{"compound": "HCO* → CO* + H* on Al/Co-terminated CoAl(110)", "method": "optB88-vdW//rev-vdW-DF2", "remark": "not checked against measurements", "energy of reaction with all species adsorbed separately [eV]": -1.10}
{"compound": "H2O(ads) → OH(ads) + H(ads) on Mo(110) at an O precoverage of 10.7 nm⁻²", "system": "1.12 nm² of surface per periodic cell", "method": "rev-vdW-DF2", "remark": "not checked against measurements; the layer rearranges into a lower form than its reference; the layer has a lower arrangement that the search missed", "energy of reaction with all species adsorbed separately [eV]": -1.00}
{"compound": "the reaction Ru(acac)(CO)2* → Ru(CO)2* + acac* on Ru(10-15)", "system": "acac: acetylacetonate", "method": "optB88-vdW//rev-vdW-DF2", "remark": "this method puts whole depositions too far uphill", "energy of reaction with all species adsorbed separately [eV]": -0.42}
{"compound": "OH-terminated amorphous Al2O3 (7.2 OH nm⁻²)", "system": "reaction O-H* + Hf(NMe2)4 → O-Hf(NMe2)3* + HNMe2 (Hf(NMe2)4 = tetrakis(dimethylamido)hafnium) at a full inhibitor layer of ethanol (bound by EtOH + OH* → C2H5O* + H2O; 5.4 per nm²), cell footprint 1.11 nm²", "method": "optB88-vdW//r²SCAN+rVV10", "remark": "not checked against measurements; a surface atom is drawn up, over an unknown barrier; one patch of a glass that a learned potential made; the slab has a lower form", "E(adsorbed products) − E(separated reactants) [eV]": -0.58, "overall energy change of reaction from isolated reactants to isolated products [eV]": -0.20}
{"compound": "bare W(110)", "system": "reaction Mo(NtBu)2(NMe2)2 → Mo(NtBu)2(NMe2)* + NMe2* (Mo(NtBu)2(NMe2)2 = bis(tert-butylimido)bis(dimethylamido)molybdenum) at a full inhibitor layer of (dimethylamino)trimethylsilane (bound by SiMe3(NMe2) → SiC5H14N* + ½ H2; 2.0 per nm²), 1.48 nm² cell", "method": "optB88-vdW//r²SCAN+rVV10", "remark": "not checked against measurements; a product has no bond to the surface, and might desorb; the inhibitors move aside, over an unknown barrier", "E(adsorbed products) − E(separated reactants) [eV]": -0.01}
{"compound": "loss of one H atom from adsorbed HCOOH to the Rh(111) surface, leaving COOH* and H*, at a CO precoverage of 9.9 per nm²", "system": "1.01 nm² of surface per periodic cell", "method": "r²SCAN+rVV10//rev-vdW-DF2", "remark": "not checked against measurements; the slab's lower magnetic state isn't used", "energy of reaction with all species adsorbed separately [eV]": 0.26}
{"compound": "clean Cu(111)", "system": "reaction [C2H3O2]* + Ru(dmbd)(CO)3 → [C2H3O2]Ru(dmbd)(CO)2* + CO (Ru(dmbd)(CO)3 = tricarbonyl(2,3-dimethylbutadiene)ruthenium) at a full inhibitor layer of acetic acid (bound by AcOH → C2H3O2* + ½ H2; 6.7 per nm²), less one molecule per cell,, cell footprint 1.48 nm²", "method": "r²SCAN+rVV10", "remark": "not checked against measurements", "E(adsorbed products) − E(separated reactants) [eV]": 0.86, "overall energy change of reaction from isolated reactants to isolated products [eV]": 0.98}
{"compound": "the reaction CH3C(CH2)(CH3)N* → CH3C(CH2)CH3* + N* on Si-terminated TaSi2(10-12)", "method": "RPBE//rev-vdW-DF2", "remark": "not checked against measurements; the surface itself rearranges", "energy of reaction with all species adsorbed separately [eV]": 0.25}
{"compound": "Ag(111) with a terrace Cl coverage of 3.5 nm⁻²", "system": "etch step *AgCl + *Cl → AgCl2(g) (the Ag is an adatom, and takes Cl from the terrace), simulation cell with a 1.15 nm² cross-section parallel to the surface", "method": "RPBE//r²SCAN+rVV10", "remark": "not checked against measurements; the open-shell product is less sure", "energy change of reaction through to fully separated products [eV]": 1.62, "E_des (from the most stable adsorbed form found) [eV]": 1.96}
{"compound": "reaction NbCp2* → Nb(Cp)* + (Cp)* on Si-terminated NbSi2(10-12)", "method": "optB88-vdW//rev-vdW-DF2", "remark": "this method puts whole depositions too far uphill", "energy of reaction with all species adsorbed separately [eV]": -1.13}
{"compound": "splitting of chemisorbed Al(C2H5)Cl2 into adsorbed Al(C2H5)Cl and a chlorine adatom on Al-terminated Al3Ti(110)", "method": "r²SCAN+rVV10//rev-vdW-DF2", "remark": "this method puts whole depositions too far uphill", "energy of reaction with all species adsorbed separately [eV]": 0.23}
{"compound": "reaction CCHCH2CCCH2CHC* + O* → CCHCH2CCCHCHC* + OH* on the Ir(211) surface", "method": "r²SCAN+rVV10//rev-vdW-DF2", "remark": "not checked against measurements", "energy of reaction with all species adsorbed separately [eV]": -0.53}
{"compound": "AlN(0001), with NH2 on three in four of the top Al atoms and NH3 on the rest", "system": "reaction N-H* + Hf(NMe2)4 → N-Hf(NMe2)3* + HNMe2 (Hf(NMe2)4 = tetrakis(dimethylamido)hafnium), 1.00 nm² cell", "method": "r²SCAN+rVV10", "remark": "not checked against measurements; includes a surface proton's move; the polar slab has an unscreened field", "overall energy change of reaction from isolated reactants to isolated products [eV]": -1.30}
{"compound": "bare C54-TiSi2(001)", "system": "reaction MoCl5 → MoCl3* + Cl* + Cl* (in which further bonds part too), 1.57 nm² cell", "method": "optB88-vdW//r²SCAN+rVV10", "remark": "not checked against measurements; other bonds change too; the slab has a lower form", "E(adsorbed products) − E(separated reactants) [eV]": -7.43}
{"compound": "CH3CHNCH3* → CH3CNCH3* + H* on Al/Sc-terminated Al3Sc(111)", "method": "rev-vdW-DF2", "remark": "not checked against measurements", "energy of reaction with all species adsorbed separately [eV]": -0.04}
{"compound": "splitting of chemisorbed AlHCl2 into adsorbed AlCl2 and a hydrogen adatom on Al-terminated Al3Ta(110)", "method": "RPBE//rev-vdW-DF2", "remark": "this method puts whole depositions too far uphill", "energy of reaction with all species adsorbed separately [eV]": 0.65}
{"compound": "CH3CCHC* → CH2CCHC* + H* on Ni/Si-terminated NiSi(111)", "method": "RPBE//rev-vdW-DF2", "remark": "not checked against measurements", "energy of reaction with all species adsorbed separately [eV]": 0.41}
{"compound": "reaction SiOC(CH3)(CHC(CH3)(O))* → acac* + Si* on Si-terminated CoSi2(111)", "system": "acac: acetylacetonate", "method": "r²SCAN+rVV10//rev-vdW-DF2", "remark": "not checked against measurements", "energy of reaction with all species adsorbed separately [eV]": 0.35}
{"compound": "reaction Ta((CH3)3CN)(N(CH3)2)3* → Ta((CH3)3CN)(CH3NCH2)(N(CH3)2)2* + H* on N-terminated ε-TaN(10-11)", "method": "rev-vdW-DF2", "remark": "this method puts whole depositions too far uphill", "energy of reaction with all species adsorbed separately [eV]": -0.95}
{"compound": "TiN(111) with a full monolayer of O at the next-layer N lattice sites and 1/3 ML H bonded to O", "system": "reaction C5H13O2Si* + H* → C3H8 + C2H6O2Si* at a full inhibitor layer of trimethoxy(propyl)silane (bound by Si(nPr)(OMe)3 + H* → SiC5H13O2* + CH4O; 1.8 per nm²), cell footprint 1.62 nm²", "method": "optB88-vdW//r²SCAN+rVV10", "remark": "r2SCAN+rVV10 missed its lab check on layers' densities and losses; the gaseous product is hardly bound there", "ΔE_rxn to the adsorbed products [eV]": 1.67}
{"compound": "unmodified anatase TiO2(001)", "system": "etch step F2(g) → F (on 1 O and 2 Ti) + F (on 1 Ti) (F2 breaking its F-F bond), simulation cell with a 1.28 nm² cross-section parallel to the surface", "method": "rev-vdW-DF2//r²SCAN+rVV10", "remark": "not checked against measurements", "energy of the product relative to the separated reactants [eV]": -3.28}
{"compound": "Si(100)-(2×1), with one Cl on each dimer atom", "system": "etch step (*Si)2(*SiCl)Si• + FNO(g) → (*Si)2(*SiCl)SiF + NO(g) (the dangling bond taking F from FNO), 1.18 nm² cell", "method": "HSE06-D3(BJ)//r²SCAN+rVV10", "remark": "not checked against measurements; its electronic state is in doubt", "reaction energy before product desorption (relative to isolated reactants) [eV]": -3.00, "desorption energy of the gas-phase product [eV]": 0.08}
{"compound": "splitting of chemisorbed MoOCl into adsorbed MoO and a chlorine adatom on Si-terminated Mo5Si3(110)", "method": "rev-vdW-DF2", "remark": "this method puts whole depositions too far uphill", "energy of reaction with all species adsorbed separately [eV]": 0.12}
{"compound": "amorphous Si3N4 with 4.3 NH2 and 4.3 NH per 100 Å² of surface", "system": "reaction N-H* + Hf(MeCp)2Me(OMe) → N-Hf(MeCp)2(OMe)* + CH4 (Hf(MeCp)2Me(OMe) = methoxo(methyl)bis(methylcyclopentadienyl)hafnium), cell footprint 1.16 nm²", "method": "optB88-vdW//r²SCAN+rVV10", "remark": "not checked against measurements; its edge-sharing tetrahedra may be unusually reactive; one patch of a glass that a learned potential made; the slab has a lower form", "E(adsorbed products) − E(separated reactants) [eV]": -2.37, "overall energy change of reaction from isolated reactants to isolated products [eV]": -2.14, "product desorption energy [eV]": 0.22}